{"compound": "CaBeO2", "space_group": "I-42d", "method": "r²SCAN", "K0 [GPa]": 137}